DFT results

## Ca₂LaZn₂Ga₂ (112̄0) surface [R3̄m, no. 166], 8.8 Å thick
r²SCAN+D3(BJ) results
work function: 3.42 eV

## Ti₃CuAl₂ (001) surface [P2/m, no. 10], 6.8 Å thick
DFT-PBEsol results
work function: 4.29 eV

## Pd8Au [I4/mmm], (100) surface, 12.4 Å film
WC results
work function: 4.75 eV

## La2PtGa [P21/m], (100) surface, 5.7 Å film
DFT-r2SCAN results
work function: 2.63 eV

## Sc₃NiC₄ (100) surface [Immm, no. 71], 8.5 Å thick
MS-B86bl results
work function: 3.71 eV

## NpNi₂Ge₂ (100) surface [I4/mmm, no. 139], 4.0 Å thick
PBEsol+SOC results
remark: not the ground state
work function: 4.28 eV

## PdZrWSe6 [Cm], sheet, 2 layers
rev-vdW-DF2 results
remark: doubtful
work function: 5.57 eV

## PdCuZnAl [F-43m], (110) surface, 8.4 Å film
DFT-HSE06 results
remark: doubtful: the k-mesh, or the interpolation on it, may be too coarse
work function: 4.70 eV

## TaOI₂, neutral Ta vacancy in a sheet, periodic cell with 32 atoms
DFT-r2SCAN results
work function: 5.12 eV

## NiO₂F (110) surface [C222₁, no. 20], 7.9 Å thick
DFT-PBEsol results
work function: 6.46 eV

## VCr₂Mn₃ (101) surface [P4/mmm, no. 123], 8.0 Å thick
DFT-PBEsol results
work function: 4.22 eV

## BaLaAu₂Sn₂ (112̄0) surface [P3̄m1, no. 164], 9.6 Å thick
r²SCAN+SOC results
work function: 3.57 eV

## blue gold (AuIn₂), (311) face, 11.8 Å thick
DFT (LDA) results
work function: 4.54 eV

## LuCuIn [P-62m], (10-10) surface, 12.6 Å film
DFT-PBEsol results
work function: 3.62 eV

## Mg₂YNi (010) surface [Cmcm, no. 63], 9.9 Å thick
r²SCAN+rVV10 results
work function: 3.03 eV

## IrPt₄Pd₃ (100) surface [I4/mmm, no. 139], 7.8 Å thick
DFT (LDA) results
work function: 5.70 eV

## La₂SnO, film with its surfaces parallel to the (001) planes, thickness t ≈ 9 Å (ordered-cell indices), Y substitution at the outermost La sites
MGGAC results
remark: doubtful
work function: 3.97 eV

## Mn6Co5Ge [Cmmm], (010) surface, 6.0 Å film
DFT-r2SCAN results
remark: doubtful
work function: 4.48 eV

## Ti₂Al₃, film with its surfaces parallel to the (100) planes, ~8 Å thick ({110} of the parent cubic lattice), outermost Al replaced by Ge
DFT (LDA) results
work function: 3.82 eV

## A15 W (311) surface, 4.4 Å thick
DFT-PBEsol results
work function: 4.35 eV
lab value: W (bcc, Im-3m): work function 4.5 eV (single crystal, (311) face, probe-hole field emission microscopy)

## Pd₂Te₃ (101̄1) surface [R3̄c, no. 167], 8.6 Å thick
DFT-HSE06 results
work function: 5.00 eV

## La₃RhAu (100) surface [Cmcm, no. 63], 8.2 Å thick
DFT-HSE06 results
work function: 2.80 eV

## TaWN [P4/nmm], (100) surface, 4.6 Å film
r²SCAN+SOC results
work function: 4.15 eV

## Co₃Zn (101̄0) surface [R3̄m, no. 166], 5.8 Å thick
HSEsol results
work function: 4.27 eV